Computed values

With HSE06 ΔSCF on r2SCAN+rVV10 geometries, we obtain for a C atom (in C5H7O2; bonded to H and 2 C) of reacted acetylacetone (enol) (split into C5H7O2 (on Zr) and H (on O)) on bare m-ZrO2(001) surface (coverage 0.93 per nm²) (remark: not checked against measurements; the surface is metastable, as it has a lower form; other products may be lower) a C 1s core-level shift with respect to the C bound to H and 2 C atoms in gaseous Hacac of 0.20 eV.

With RPBE ΔSCF on r2SCAN+rVV10 geometries, we obtain for a surface Cu atom (bonded to 8 Cu, and to Cl of the adsorbate; 0.1 Å above the adsorbate-free surface's top heavy atom; one of 5 alike) beside reacted SiH2Cl2 (split into ClH2Si (on Cu) and Cl (on Cu)) on pristine copper (100) substrate (coverage 0.99 per nm²) (remark: its lab check passed, but had no case like this; other products may be lower) a Cu 2p3/2 binding energy (referenced to the Fermi level, calibrated to one measured line) of 932.53 eV and a Cu 2p3/2 relative binding energy (substrate line set to zero) of -0.28 eV.

With r2SCAN on HSE06 geometries, we obtain for a Si_B-Si_B pair in h-boron nitride [No. 194] (at the measured lattice, charge +1, spin 1/2, about C1 symmetry, nucleus: N with 2 B at 1.43 to 1.44 Å and 1 Si at 1.70 Å, 1.7 Å from the atom with the most spin) (remark: in a test radical the isotropic part was over 25% off the all-electron value) a ¹⁴N Fermi contact hyperfine constant of 20.8 MHz and an axial part b of the ¹⁴N hyperfine interaction (A∥ = a_iso + 2b) of 3.22 MHz.

With PBEsol on HSE06 geometries, we obtain for the point defect Hg_C in cubic diamond (carbon) (charge -1, spin 1/2, about C3v symmetry, nucleus: C with 3 C at 1.49 Å and 1 Hg at 1.96 Å, with the most spin) (remark: a mean over unlike nuclei or directions) a carbon-13 contact hyperfine coupling of 37.2 MHz, a dipolar part of the ¹³C hyperfine interaction, (A∥ − A_iso)/2 of 44.7 MHz and a site spin magnetisation (Voronoi-cell integration) of 0.355 electrons.

With PBEsol on HSE06 geometries, we obtain for a Ge_Y-Hf_Y pair in cubic yttria [No. 206] (charge -1, spin 1/2, on the Y site with 6 O at a mean 2.28 Å and the Y site with 6 O at a mean 2.28 Å, about C1 symmetry, nucleus: Y with 6 O at 2.27 to 2.33 Å, 3.3 Å from the atom with the most spin) a site spin magnetisation (Voronoi-cell integration) of 0.065 electrons.

With r2SCAN+rVV10 on r2SCAN geometries, we obtain for the recoil ejection of Mo from the surface of initially clean Mo(110) with 3.6 F atoms added per nm² (kick along the outward normal to the Mo atom, which has 10 Mo-Mo and 1 Mo-F bonds to the surface and lies 1.43 Å below the highest atom, 0.84 nm² cell at 0 K) (remark: the same calculation in r2SCAN missed its lab check on differences between elements' cohesive energies) an energy to remove a neutral Mo atom to infinity without relaxation of 7.58 eV.

Calculations on Cl on O's site next to Fe on Ga's site in β-Ga2O3 [C2/m] (in its lowest form at each charge) with DD-r2SCAN (remark: not checked against measurements) yield a V_rel (q = 0) of 13.7 Å^3.

With r2SCAN+rVV10, we obtain for ML GeTe (structure type: SnS) (uniform polarization reversal at fixed lattice, s is the path length over all atoms) (remark: not checked against measurements) a polar displacement of the metal atoms along the armchair direction at s = 0.08 Å of 0.30 angstrom, a polar displacement of the metal atoms along the armchair direction at s = 0.17 Å of 0.24 angstrom, a polar displacement of the metal atoms along the armchair direction at s = 0.25 Å of 0.17 angstrom, a polar displacement of the metal atoms along the armchair direction at s = 0.34 Å of 0.09 angstrom and a polar displacement of the metal atoms along the armchair direction at s = 0.45 Å of 0.00 angstrom.

With r2SCAN+rVV10, we obtain for a single layer of In2O3 adopting an α-In2Se3-type lattice (in a form that is polar, but stacked as AbBaC, on its own relaxed lattice) (remark: not checked against measurements; the polar form has no barrier to reversal) a total-energy difference E − E(polar) of -3.32 meV per 5-atom cell.

With PBEsol (partly with r2SCAN force constants) + T-matrix and Boltzmann transport, we obtain for the point defect Ta_C in 4H-silicon carbide (4H polytype, quasi-cubic (k) C site, charge +3, Ta relaxed off the site, like an interstitial beside a vacancy, no free-carrier scattering, 1e20 defects/cm³, 300 K, relaxation-time approximation) (remark: the same calculation in r2SCAN missed its lab check on dopants that give free carriers; the defect's scattering is probably a little low; from a small supercell, whose images affect the defect strongly) a 50% accumulation frequency of the lattice thermal conductivity of 2.0 THz and a phonon mean free path Λ corresponding to a normalized cumulative thermal conductivity of 50% of 1100 nm.

Calculations on the point defect K_i in tetragonal perovskite BTO with DD-RSH-CAM (remark: the perfect host is probably unstable at 0 K; a lower state may be missing; this method missed its lab check on levels) yield a zero-phonon energy for hole capture at a centre of charge 0 of 3.69 eV, a relaxation energy for hole capture in charge state 0 of 1.24 eV, a mean phonon energy ħω for hole capture at q = 0 of 79 meV, a lower limit of the Huang-Rhys parameter for hole capture at q = 0 of 15.7, a classical barrier for nonradiative hole capture in charge state 0 of 1.21 eV and an emission peak energy for radiative hole capture in charge state 0 of 2.45 eV.

With GGA-PBEsol, we obtain for the band of the O-H stretch of OH bonded to Si (one mode per cell) at the reacting site before the step O-MoOCl3* + H2O → O-MoOCl2(OH)* + HCl (earlier: MoOCl4 binds at O-H and loses Cl as HCl) on α-cristobalite SiO2(101) with 4.9 single silanols per nm² (1.6 nm² cell) (remark: such values missed their lab check in r2SCAN+rVV10) a harmonic normal-mode frequency of 3702 cm⁻¹.

Calculations on Si2Cl6 adsorbed on silicon-terminated PtSi(011) (lattice axes b < a < c) with a precoverage of 17.7 Pt per nm² (1.58 nm² cell) with rev-vdW-DF2 yield a q_ads (Bader) of 0.07 e, a change in surface work function after adsorption of -0.53 eV and a largest harmonic frequency of the adsorbed species of 585 cm⁻¹.

Calculations on the RuCl(CO)3–Cl bond-breaking step RuCl2(CO)3* → RuCl(CO)3* + Cl* on Al-terminated RuAl(100) with 5.6 CH3 nm⁻² preadsorbed (1.07 nm² cell) with harmonic transition-state theory on optB88-vdW//rev-vdW-DF2 (remark: the same calculation in rev-vdW-DF2 missed its lab check on clean surfaces' barriers; the layer rearranges into a higher form than its reference, and a lower one may exist; may be too fast, as any rise to the separated fragments isn't counted) yield a log10(kf/s⁻¹) at 200 °C of 7.2, a log10(kf/s⁻¹) at 300 °C of 8.2 and a log10(kf/s⁻¹) at 400 °C of 8.8.

With r2SCAN on r2SCAN+rVV10 geometries, we obtain for a surface Ir atom (bonded to 9 Ir, and to N of the adsorbate; 0.1 Å above the adsorbate-free surface's top heavy atom) beside intact adsorbed HNEt2 on pristine iridium (111) substrate (coverage 0.98 per nm²) a net Bader charge of the iridium atom in the ground state of 0.11 e and a Bader charge of Ir with the core hole (hole charge included) of -0.05 e.

With r2SCAN+rVV10, we obtain for initially bare MgO(100) after replacing 0.7 O per nm² with S (1.41 nm² cell) a mean Bader charge before modification of surface Mg bonded to 1 S of the added atoms of 1.74 e, an average Bader charge on surface Mg atoms with 1 added S, after surface modification of 1.73 e, a ⟨d(Mg–O)⟩ of the intact back bonds before modification for surface Mg bonded to 1 of the added S atoms of 2.094 angstrom and a dbb(Mg–O), mean over intact back bonds, after modification, surface Mg bonded to 1 added S of 2.104 angstrom.

Calculations on a Ga atom (bonded to 5 O; 3.95 Å from the defect) at an O vacancy (charge 0; the missing O was bonded to 2 Ga and 1 Zn; nearest metals Ga at 1.5 Å, Ga at 1.6 Å, Zn at 1.6 Å, Zn at 3.7 Å and Ga at 3.8 Å) in Ga-Zn-O in the amorphous phase (Ga:Zn at. ratio 2:1) with LAK on r2SCAN geometries (remark: such values missed their lab check; a learned potential made the glass) yield a C_Q (e²qQ/h) of ⁷¹Ga of -20.0 MHz.

Calculations on N2H4 adsorbed on Rh(111) precovered with 1.9 (Cp) per nm² (1.57 nm² cell) with rev-vdW-DF2 (remark: this method missed its lab check on clean surfaces) yield an energy of adsorption (negative = exothermic) of -1.21 eV.

Calculations on a Pt_Si-Se_Si pair in diamond cubic silicon [No. 227] (net spin 0 μB at charge +2 and 1 μB at charge +1) with DD-r2SCAN (remark: such barriers missed their lab check, and real ones can be far lower) yield a Marcus barrier height for electron trapping at the defect with charge +2 of 1.16 eV, a classical thermal barrier for hole capture from the 1D configuration-coordinate model, starting charge state +1 of 0.04 eV and an activation barrier for capture of a hole at charge +1, Marcus model of 0.04 eV.

With HSE06 hybrid DFT, we obtain for a Ge dangling bond (backed by two Si and one Ge) with added F near the interface of SiO2 on relaxed Si0.75Ge0.25(001) (0.9 Å into the Si0.75Ge0.25 from interface 1) (remark: one site in one model; the site was built around H, so may be tight; a lower structure may be missing; not checked against measurements) an Eb (>0 bound) vs. interstitial F at 7.1 Å in Si0.75Ge0.25, EF = E_VBM(Si0.75Ge0.25) of 1.73 eV, an Eb (positive = bound) vs. F_i at 7.1 Å depth in Si0.75Ge0.25, EF = (EV + EC)/2 of Si0.75Ge0.25 of 2.22 eV and a binding energy of F (positive for bound) referenced to the F interstitial 7.1 Å deep in Si0.75Ge0.25, EF at the conduction-band minimum of Si0.75Ge0.25 of 1.48 eV.

Calculations on an Y_La-H_i pair in hexagonal lanthana (charge 0, spin 1/2, about Cs symmetry, nucleus: O with 4 La at 2.36 to 2.43 Å and 1 H at 2.46 Å, 2.46 Å from the atom with the most spin, mean of 2 alike) with HSE06 hybrid DFT (remark: this charge is never the stable one) yield an isotropic part of the ¹⁷O hyperfine tensor of -12.6 MHz, a uniaxial hyperfine constant b of the oxygen-17 nucleus (A∥ = a + 2b) of -10.4 MHz, a ¹⁷O quadrupolar coupling constant CQ of -0.52 MHz, an EFG asymmetry (Vxx − Vyy)/Vzz of 0.74, a site spin magnetisation (Voronoi-cell integration) of 0.058 electrons and a PAW-sphere s spin population of the atom of 0.002 electrons.

With ωB97M-V//r2SCAN+rVV10, we obtain for Sn(NMe2)4 adsorbed on hydroxylated rutile SnO2(110), with 4.7 terminal OH and 4.7 bridging OH per nm² (coverage 0.78 per nm², intact) (remark: not checked against measurements; depends on the slab's thickness; at best metastable, as a reacted form is lower in r2SCAN+rVV10) an adsorption energy, defined as E(adsorbate/surface) − E(surface) − E(free adsorbate) of -0.96 eV.

Calculations on the point defect Rh_Hf in ferroelectric orthorhombic hafnia (with the pure elements as reservoirs) with HSE06 hybrid DFT (remark: an unsure finite-size correction; a hybrid suits this metal reservoir poorly; not checked against measurements) yield a defect formation energy of the -5 charge state for EF at the valence band edge of 29.90 eV.

With harmonic transition-state theory on optB88-vdW//rev-vdW-DF2, we obtain for the reaction Ti(CH3)Cl3* → Ti(CH3)Cl2* + Cl* on Si-terminated C54-TiSi2(111) precovered with 5.9 I per nm² (1.36 nm² cell) (remark: the same calculation in rev-vdW-DF2 missed its lab check on clean surfaces' barriers; the layer has a lower arrangement that the search missed; any barrier to entering the layer is left out; may be too fast, as any rise to the separated fragments isn't counted) a base-10 logarithm of the reaction probability per incident gas molecule at 300 °C, if not blocked by the layer of -3.2.

Calculations on interstitial H in 2H-WSe2 [P63/mmc] (net spin 0 μB at charge +1 and 1 μB at charge 0) with HISS (remark: such values missed their lab check) yield a PL FWHM (0 K, hole capture, initial charge 0) of 0.17 eV.

With harmonic transition-state theory on RPBE//rev-vdW-DF2, we obtain for the MoSi2(110) surface step SiCl2CH3(a) → SiClCH3(a) + Cl(a) (tetragonal phase, Mo/Si-terminated) a log10(kf/s⁻¹) at 200 °C of 13.0, a log10(kf/s⁻¹) at 300 °C of 13.1, a log10(kf/s⁻¹) at 400 °C of 13.1 and a log10 kb (s⁻¹ per site, unit coverages) at 300 °C of 9.6.

Calculations on a Zn atom (bonded to 4 O; 3.49 Å from the defect) at interstitial H (charge -1; as a hydroxyl; nearest metals Zn at 2.5 Å, Zn at 2.7 Å, In at 2.7 Å, In at 3.0 Å and In at 3.0 Å) in amorphous In-Zn oxide (In:Zn = 2:1) with r2SCAN meta-GGA (remark: such values missed their lab check; a learned potential made the glass; the structure isn't a minimum in HSE06; it may ionize in a larger cell; metals trap two of the electrons, and in HSE06 such forms are almost never as stable as charge +1; includes a lasting rearrangement of the glass) yield a C_Q(⁶⁷Zn) of -23.1 MHz and an electric-field-gradient (EFG) asymmetry η of 0.79.

Calculations on a C atom (in C6H18N3Zr; bonded to 3 H and N; one of 6 alike) of the adsorbed product of the step Ge-H* + Zr(NMe2)4 → Ge-Zr(NMe2)3* + HNMe2 on Ge(100)-(2×1), with one H on each dimer atom (coverage 0.78 per nm²) with r2SCAN+rVV10 (remark: the product may have lower forms) yield a shortest C–H bond of 1.09 angstrom, a maximum C–H bond length of 1.10 angstrom, a d(C–N) of 1.44 angstrom and a vertical position with respect to the top non-H surface atom prior to adsorption of 4.7 angstrom.

With HSE06-D3(BJ)//r2SCAN+rVV10, we obtain for the reaction AlMe2(OiPr) → AlMe(OiPr)* + Me* (dissociative adsorption) on bare (10-10) surface of wurtzite ZnO (1.34 nm² cell) (remark: r2SCAN+rVV10 missed its lab check on barriers) an activation energy from the adsorbed state of 0.32 eV, a transition state energy with respect to the isolated reactants of -2.99 eV and a reverse activation barrier Ea(rev) of 0.60 eV.

With ωB97M-V/SMD//B3LYP-D4, we obtain for the third transition state in the aqueous cleavage of the Si-N bond of Si(NH2)(OH)2-NHSiH3 (a cluster model of silicon nitride) by H3PO4 with H3O⁺ (3 further explicit waters, etchant at 1 mol/L, its parts already together, associative path; at this point: Si-N breaks) a Wiberg bond index (WBI) for the Si-N bond to the departing group of 0.07, a partial charge on the central Si from IAO population analysis of 1.94 e and an IAO partial charge of the leaving nitrogen atom of -1.01 e.

Calculations on Ga replacing As near the interface between pseudomorphic In0.5Ga0.5As and the InP(001) substrate (1.0 Å into the In0.5Ga0.5As from interface 1, at a site bonded to 1 Ga + 3 In, Fermi level at the VBM of In0.5Ga0.5As, against α-Ga and grey As) with HSE06 hybrid DFT (remark: one site in one model; a hybrid's energy for a metal is a doubtful reference; not checked against measurements) yield a defect formation energy in charge state -1 of 2.65 eV and a defect formation energy in charge state -2 of 3.51 eV.

With DD-PBE0 on HSE06 geometries, we obtain for a P_In-P_In pair in zinc-blende indium phosphide (charge +1, spin 1/2, about C1 symmetry, nucleus: P with 3 P at 2.24 to 2.27 Å, part of the defect, 5.02 Å from the atom with the most spin) (remark: this charge is never the stable one) a site spin magnetisation (Voronoi-cell integration) of 0.004 electrons.